Simulation summary

We ran DD-r²SCAN on Ca on Al's site next to a vacancy of Al in wurtzite AlN (space group P63mc) (net spin 2 μB at charge +2 and 1 μB at charge +1) (remark: the same atoms are lower as another defect; such values missed their lab check) and found that its full width at half maximum of the emission band at 0 K for electron capture at charge +2 is 0.51 eV.
We ran HSE06 on a complex of an Au substitutional and the Si self-interstitial in diamond cubic Si (spin state with total moment 1 μB for defect charge 0 and 0 μB for defect charge -1, metastable form of the defect at charge -1) (remark: it has rearranged away from the named sites; one charge is never the lowest (negative U); such values missed their lab check) and found that its spectral width of the emission at T = 0 K (h⁺ capture, initial q = -1) is 0.04 eV.
When a complex of N on the O site and the O vacancy in monoclinic HfO2 (space group P2_1/c) (first O site 3-coordinate by Hf, mean 2.08 Å, second O site 3-coordinate by Hf, mean 2.08 Å, spin-only moments 0 μB (charge +3) and 1 μB (charge +2), charge +2 in a higher-lying local minimum) is calculated with HISS (remark: one charge is never the lowest (negative U); such values missed their lab check), the full width at half maximum of the emission band at 0 K for electron capture at charge +3 is 0.51 eV.
When N on O's site in alpha-quartz GeO2 (space group P3121) (net spin 1 μB at charge +2 and 2 μB at charge +1, in a metastable form at charge +1) is calculated with DD-r²SCAN (remark: it has rearranged away from the named sites; the same atoms are lower as another defect; such values missed their lab check), the full width at half maximum of the emission band at 0 K for electron capture at charge +2 is 0.50 eV and the spectral width of the emission at T = 0 K (h⁺ capture, initial q = +1) is 0.46 eV.
When a complex of S on the C site and the C self-interstitial in 4H-SiC (C_h site, net magnetic moment 1 μB at q = +1 and 0 μB at q = 0, not the lowest-energy form but a metastable one at q = +1) is calculated with HSE06 (remark: it has rearranged away from the named sites; such values missed their lab check), the full width at half maximum of the emission band at 0 K for electron capture at charge +1 is 0.40 eV.
When Ti on Si's site next to a vacancy of N in β-Si3N4 (space group P63/m) (on the N site with 3 Si neighbours at a mean 1.74 Å, net spin 1 μB at charge -2 and 2 μB at charge -3) is calculated with DD-r²SCAN (remark: the spin is unsure; such values missed their lab check), the spectral width of the emission at T = 0 K (h⁺ capture, initial q = -3) is 0.55 eV.
When the Zr vacancy in zircon-type ZrSiO4 (total magnetic moment 1 μB for q = +1 and 0 μB for q = 0) is calculated with HISS (remark: such values missed their lab check), the full width at half maximum of the emission band at 0 K for electron capture at charge +1 is 0.70 eV.
We ran HSE06 on N in an interstitial position in monoclinic ZrO2 (spin state with total moment 1 μB for defect charge 0 and 0 μB for defect charge -1, metastable form of the defect at charge 0) (remark: one charge is never the lowest (negative U); such values missed their lab check) and found that its full width at half maximum of the emission band at 0 K for electron capture at charge 0 is 0.55 eV.